Ta3LaO9 [No. 12] (-1% uniaxial strain along [010]) was studied in DFT-PBEsol, where its strain-induced change in total energy equals 1.014 meV/atom and its uniaxial stress (+ tensile, − compressive) equals -2.104 GPa.